{"compound": "ordered CaZr₀.₂₅Ti₀.₇₅O₃", "space_group": "P1̄, #2", "method": "HSE", "calculated direct band gap [eV]": 3.99, "crystallographic density D_x [g/cm^3]": 4.23, "energy above the convex hull of competing phases [meV/atom]": 14}